Simulation summary

Crystal & Space group & Case & Method & Remark & Result \\
\hline
Mg3La3Pt2Pd & P-62m & - & PBEsol & - & volume 23 A^3/atom \\
HfMo3Se2Te6 & P3m1, #156 & ε = +2.4% along [0001], all other strain components zero & HSE06 & - & computed energy band gap 0.0 eV \\
MoB & I41/amd & at 4 GPa & SCAN+rVV10 & - & density of states N(E) averaged over approximately EF ± 0.2 eV 0.300 states/eV per atom \\
Pt7Ag & Fm-3m & - & GFN1-xTB (tight binding) & without LO-TO splitting & highest Γ-point phonon frequency 181 cm⁻¹ \\
TaNbAu8Ag2 & P4/mmm, #123 & [001] axis strained uniaxially by +0.75% & r2SCAN & - & volume 17 A^3/atom \\
Sc4Sb3Se & Cmmm, #65 & - & PET-OMAD-S (machine-learned potential) & without LO-TO splitting & highest Γ-point phonon frequency 257 cm⁻¹ \\
SrZn2YTe4 & P2/m, #10 & - & AM05 & - & density of states N(E) averaged over approximately EF ± 0.2 eV 0.472 states/eV per atom \\
Ga4Al3Sb4As3 & Imm2 & - & HSE12 & - & computed energy band gap 1.4 eV \\
CuIn3 & Pm-3m, #221 & - & PET-OMat-S (machine-learned potential) & - & E_f 0.2 eV per atom \\
calcium thioaluminate (CaAl2S4) & I422, #97 & [100] axis strained uniaxially by +0.8% & r2SCAN & - & harmonic average of the effective mass of holes over crystal directions 1.161 m_e; strain energy 0.124 meV/atom; uniaxial tensile stress (negative in compression) 0.291 GPa \\
Al3As2Se & P-3m1 & - & MS-B86bl & - & density of states N(E) averaged over approximately EF ± 0.2 eV 0.163 states/eV per atom \\
Pt7Ge & Fm-3m, #225 & [110] axis strained uniaxially by +1% & PET-OMat-S (machine-learned potential) & - & strain energy 0.475 meV/atom; uniaxial tensile stress (negative in compression) 0.872 GPa \\
Cd5Hg2STe6 & Cm, #8 & - & evGW@r²SCAN & - & computed smallest direct gap 0.984 eV \\
Mn3Co4Ga & I41/amd, #141 & - & MACE-MPA-0 (machine-learned potential) & - & polycrystalline shear wave velocity 3.477 km/s; Debye characteristic temperature from elastic data 504.0 K \\
CoFe8Ni3 & P2/m, #10 & - & HSEsol & - & volume 12 A^3/atom \\
InGaB2As4 & Cm, #8 & pressure: 10 GPa & r2SCAN & - & median optical transition energy E_med 4.647 eV \\